Computed values

Within r2SCAN, Al7 La2 (#12) is found to have a rigidity modulus of 54 GPa and a tensile modulus of 129 GPa.